With r2SCAN, we obtain for V4MnRu3 (P4/mmm) an absorption of a small sphere in water (400 to 700 nm) of 8.0 μm²/μm³ and an absorption of a small sphere in water (700 to 1350 nm) of 4.4 μm²/μm³.
With r2SCAN, we obtain for La5Ir2Ag2 (Cmce) a states at the Fermi level per eV per atom of its element (La 5d) of 1.28, a states at the Fermi level per eV per atom of its element (La 4f) of 0.12, a states at the Fermi level per eV per atom of its element (Ir 5d) of 0.24 and a states at the Fermi level per eV per atom of its element (Ag 4d) of 0.060.
Calculations on La4PTe3 (I4/mmm) with r²SCAN+rVV10 yield a formation energy of -1.83 eV/atom.
Calculations on Cs3Ce2PuSe6 (C2/m) with r²SCAN+rVV10 yield a magnetic moment of 0.58 μB/atom.
Calculations on VW2 (I4/mmm) with r2SCAN yield a states at Fermi level with spin-orbit coupling of 0.44 per eV per atom and a cohesive energy with spin-orbit coupling of 6.70 eV/atom.
Calculations on C12H10O4S2 (P-1) with r²SCAN+rVV10 yield a field gradient Vzz (S) of 16.8 ×10²¹ V/m², a field gradient's asymmetry (S) of 0.60, a quadrupole coupling size (S) of 28.1 MHz and a highest NQR line (S) of 14.9 MHz.
With r²SCAN+rVV10, we obtain for NaTmMgCl6 (P-31c) an electron mass (in the ab plane) of 1.8 m_e and an electron mass (along c) of 18 m_e.
Calculations on NbPdGa (I4mm) with r2SCAN yield an absorption of a small sphere in water (400 to 700 nm) of 12 μm²/μm³ and an absorption of a small sphere in water (700 to 1350 nm) of 4.4 μm²/μm³.